DFT results

According to PBEsol, monoclinic Zn$_{3}$Ba$_{2}$ (C2/m) has a density of states within about 0.4 eV of the Fermi level of 0.685 states/eV per atom.

According to PBEsol, AgSn4 (Ccce) has a density of states within about 0.4 eV of the Fermi level of 0.447 states/eV per atom and a highest zone-centre vibration of the computed cell of 149.0 cm⁻¹.